First-principles data

Within B3LYP-D4/C-PCM with 12 explicit outer waters, aqueous [Pd(NO3)(H2O)3]⁺ (square planar, singlet, ligand bound by 1 O; ligand, in any protonation state: nitrate) is found to have a Pd–O(ligand) distance (mean) of 2.021 Å, a mean bond length ⟨Pd–O_w⟩ of 2.042 Å, a count of donated hydrogen bonds to outer-sphere water of 5 and a n_HB accepted from outer-shell waters of 4.